Computed values

DFT-r2SCAN run on strontium chloride (SrCl4) (P-1) (remark: doubtful) finished: electron band mass = 1.97 m₀
DFT-PBEsol run on ZnBeSi2P4 (I-4) (remark: doubtful) finished: electron band mass = 0.31 m₀
DFT-PBEsol run on ZnTlAlS3Te (P1) finished: electron band mass = 0.16 m₀
DFT-PBEsol run on In2Tl2BrCl5 (P1) (remark: doubtful) finished: electron band mass = 0.44 m₀